According to r2SCAN+rVV10, antipolar o-Hf0.5Zr0.5O2 (Pbca) with 6.25% Lu cation substitution compensated by 1.56% vacancies on the O sublattice (film constrained in plane to the (111) net of the polar phase, biaxially strained by 0%, own lowest-energy orientation, alloy modeled by one Hf15Zr15Lu2O63 SQS) (remark: not checked against measurements) has a smallest pseudocubic lattice constant of 5.028 Å, an intermediate edge length of the pseudocubic cell of 5.093 Å and a max(apc, bpc, cpc) of 5.246 Å. According to r2SCAN+rVV10, the band of the rock of CH3 bonded to C (mixed with the rock of CH2 bonded to C and N; the higher in wavenumber of 2 such; one mode per cell) at the reacting site before the step O-SiH2(NEt2)* + H2O → O-SiH2(OH)* + HNEt2 (earlier: SiH2(NEt2)2 binds at O-H and loses NEt2 as HNEt2) on amorphous InGaZnO4 slab bearing 6.9 OH per square nanometer of surface (slab model with a cell area of 1.2 nm²) (remark: one small patch, and a learned potential made the glass) has a weight of the assigned motion in the band of 46 %. At the r2SCAN-D4//ωB97X-D3(BJ) level, the gas-phase oxidative addition RhCp(CO) + PH3 → RhH(PH2)Cp(CO) (remark: the same calculation in ωB97M-V missed its lab check on transition metals' reaction enthalpies) shows an enthalpy of reaction at 298 K of -192.7 kJ mol⁻¹. According to CCSD(T)//ωB97X-D3(BJ), the gas-phase dissociation AlMe2(Me-amd) → AlMe(Me-amd) + CH3 (Me-amd: N,N'-dimethylacetamidinato) (remark: not checked against measurements) has a BDE at 0 K of 3.64 eV. According to optB88-vdW//rev-vdW-DF2, the cyclic surface species cyclo[C(CH2)CHCHCHCH] on the mixed hafnium/nitrogen-terminated HfN(100) face (remark: the same calculation in rev-vdW-DF2 missed its lab check on binding energies) has a ΔG_ads (harmonic approximation, 200 °C, 10 Pa) of -2.14 eV, a ΔG_ads (harmonic approximation, 300 °C, 10 Pa) of -1.87 eV and a ΔG_ads (harmonic approximation, 400 °C, 10 Pa) of -1.60 eV. At the r2SCAN+rVV10 level, a C atom (bonded to 3 H and C; 1.6 Å above the adsorbate-free surface's top heavy atom) of intact adsorbed AlEt3 on β-Si3N4(0001) with 6.0 F and 6.0 NH per nm² (coverage 0.67 per nm²) (remark: at best metastable, as a reacted form is lower) shows a minimum bond distance r_min(C–H) of 1.09 Å, a longest C–H bond length of 1.10 Å and a C–C bond length of 1.53 Å. According to r2SCAN-D4/SMD//B3LYP-D4, aqueous Zr–N bond cleavage by H2O2 (O–O bond intact) in the Zr(OH)3-NHZr(OH)3 cluster model of an oxidized zirconium nitride surface (3 additional explicit waters, etchant concentration 1 mol/L, via initial coordination of the entering group to the metal) (remark: this method missed its lab check; in ωB97M-V/SMD it lies below a neighboring minimum, so is no barrier from that side; includes the metal's uptake of water; the metal may hold too few waters; forms with a further bridge, which can be much lower, were left out) has a Gibbs free energy of TS3 (H transfer) relative to the separated reactants at 25 °C of -167.5 kJ mol⁻¹. At the r2SCAN meta-GGA level, an O atom (bonded to 3 In and 1 Ga at 1.89 to 2.36 Å) in In-Ga-O in the amorphous phase (In:Ga at. ratio 3:1) (quenched sample no. 8, free of defects) (remark: such values missed their lab check; a learned potential made the glass) shows a C_Q(¹⁷O) of -2.15 MHz and an asymmetry ηQ of the quadrupole coupling tensor of 0.73. According to RPBE//rev-vdW-DF2, SiH2I on the Si-terminated tetragonal WSi2(112) surface at an initial F coverage of 14.5 atoms/nm² (periodic surface cell of 1.24 square nanometres) (remark: the same calculation in rev-vdW-DF2 missed its lab check on clean surfaces; the surface itself rearranges; the layer rearranges into a lower form than its reference; the layer has a lower arrangement that the search missed; may include a further rebuilding of the surface) has a formation energy taking SiH4(g), HI(g) and H2(g) as reference states of 0.52 eV. At the PBEsol on rescaled r2SCAN geometries level, an unsupported 1.7-nm-thick nanosheet with (110) faces, made of AuAl2 (gold dialuminide) (space group Fm-3m, no. 225) (conduction along [001] at 300 K, 8 atomic planes thick) (remark: not checked against measurements) shows a Sharvin conductance per width GSh/W at a Fermi-level offset of -0.2 eV of 14.1 G₀/nm, a Sharvin conductance per width GSh/W at a Fermi-level offset of -0.1 eV of 14.3 G₀/nm, a Sharvin conductance per width GSh/W at a Fermi-level offset of +0.1 eV of 14.0 G₀/nm and a Sharvin conductance per width GSh/W at a Fermi-level offset of +0.2 eV of 13.2 G₀/nm. According to r2SCAN+rVV10, the reaction SnCl4(g) → SnCl3* + Cl* (dissociative adsorption; SnCl3 goes to the Si rest atom and Cl to the Si adatom) at an adatom and the nearest rest atom (bare Si and bare Si) on clean Si(111)-2×2 with adatoms (1.54 nm² cell) has a d_Sn–Si (newly formed bond, final state) of 2.57 Å and a d_Cl–Si (newly formed bond, final state) of 2.06 Å. At the HSE06 hybrid DFT level, a Ga–Zn defect pair (Ga_Al–Zn_Al) in sapphire (aluminium oxide) (charge 0, spin 1/2, about C1 symmetry, nucleus: Ga with 6 O at 1.89 to 2.09 Å, part of the defect, 4.26 Å from the atom with the most spin) (remark: HSE06, which gave the structure, may spread the hole too far) shows a ⁶⁹Ga quadrupole coupling constant of 9.25 MHz, an asymmetry of the EFG tensor of 0.18, an integrated spin magnetization in the atom's Voronoi volume of -0.001 electrons and a net s-electron spin within the atom's projector augmented-wave sphere of -0.001 electrons. According to transition-state theory on rev-vdW-DF2//r2SCAN+rVV10, the etch step CHF3(g) → CHF2 (on 1 O) + F (on 1 W) (CHF3 breaking its C-F bond) on bare monoclinic WO3(001) (1.08 nm² cell) (remark: not checked against measurements; a lower path may exist) has a log10 of the pseudo-first-order rate constant in s⁻¹ per free site, from the gas at 1 Torr and 25 °C of -20.0, a log10 of the pseudo-first-order rate constant in s⁻¹ per free site, from the gas at 1 Torr and 250 °C of -11.0, a log10 of the pseudo-first-order rate constant in s⁻¹ per free site, from the gas at 1 Torr and 600 °C of -5.9, a log10 of the rate coefficient in s⁻¹ for crossing the activation barrier from the adsorbed state, 25 °C of -14.6, a log10 of the rate coefficient in s⁻¹ for crossing the activation barrier from the adsorbed state, 250 °C of -3.3 and a log10 of the rate coefficient in s⁻¹ for crossing the activation barrier from the adsorbed state, 600 °C of 2.8. According to HSE06 (relaxed in HSE06), oxygen vacancy in amorphous In–Hf–Zn–O (In:Hf:Zn = 3:1:2) (averaged over sites) (remark: a learned potential made the glass; probably too shallow; leaves out levels buried in the valence band, so may be too shallow; some of its traps are shallow in r2SCAN, and may ionise in a larger cell) has an occupied KS defect level relative to the CBM, charge state 0 of -1.46 eV. At the r2SCAN+rVV10 level, Ta(NtBu)(NEt2)3 adsorbed on bare rutile SnO2(110) (molecular adsorption, coverage 0.58 nm⁻²) (remark: the gap nearly closes, so it's sensitive to the cell and method) shows a change in nonlocal dispersion energy on adsorption of -1.43 eV. According to RPBE-D3//r2SCAN+rVV10, N2O adsorbed on fluorinated bixbyite Y2O3(111), with 3.1 bridging F per nm² (coverage 0.52 per nm², intact) (remark: not checked against measurements) has an adsorption energy (negative if bound) of -0.32 eV.